monoclinic Cu2HgGeS3Se [Cm] was studied in PBEsol, where its lowest Γ-point phonon frequency excluding acoustic modes (imaginary reported as negative) equals 39.57 cm^-1.